First-principles data

RPBE on r2SCAN geometries run on rhenium (Re) (space group P6_3/mmc), V_Re migration, self-diffusion (remark: not checked against measurements) finished: activation energy for migration in three dimensions = 1.61 eV
PBEsol run on Zr adatom on Al-terminated D023 Al3Zr(110), ideal bulk truncation, energetically most favorable termination (remark: the same calculation in r2SCAN missed its lab check on pure metals' adatoms; its lowest form is Zr on Al's site plus Al adatom) finished: migration barrier along [-110] = 1.12 eV, diffusion activation energy parallel to [-110], including the defect formation energy, for the stoichiometric crystal at 300 °C = 2.67 eV, diffusion barrier along [-110] measured from the lowest-energy metastable state on the pathway = 0.90 eV